Simulation summary

Within r2SCAN with HSE06 band edges, a Gd/AlN(000-1) Schottky contact (remark: this method failed its lab check; 4f levels left out) is found to have an electron barrier of 2.03 eV and a hole barrier of 3.58 eV. Within r2SCAN+rVV10 with HSE06 band edges, MoO3(100) covered by Co2Si(001) (remark: this method failed a lab check: a barrier's change between two metals on one substrate) is found to have an electron barrier of 0.23 eV and a hole barrier of 2.97 eV. Within r2SCAN with hybrid band edges, amorphous Hf0.8Sr0.2O1.8 on GaN (remark: a learned potential made the glass; this method failed a lab check: barrier for electrons) is found to have an electron barrier of 2.022 eV. Within r2SCAN with HSE06 band edges, a LaPd5/4H-SiC(000-1) Schottky contact (remark: this method failed its lab check) is found to have an electron barrier of 1.21 eV and a hole barrier of 1.93 eV. Within r2SCAN+rVV10 with HSE06 band edges, Cu(111) bonded to HfSiO4(101) is found to have an electron barrier of 3.78 eV. Y2MoO6(110) covered by ZrC(100) was studied in r2SCAN+rVV10 with HSE06 band edges (remark: this method failed a lab check: a barrier's change between two metals on one substrate), where its electron barrier equals 0.79 eV and its hole barrier equals 2.54 eV. VN on ZnSe(110) was studied in r2SCAN with HSE06 band edges (remark: this method failed a lab check: a barrier's change between two contacts on one III–V crystal; this method failed a lab check: a barrier's change between two nitrides or other such compounds on Si or Ge), where its electron barrier equals 1.38 eV and its hole barrier equals 0.91 eV. Within r2SCAN with HSE06 band edges, a PdSb/3C-SiC(001) Schottky contact (remark: this method failed its lab check) is found to have an electron barrier of 0.58 eV and a hole barrier of 1.64 eV.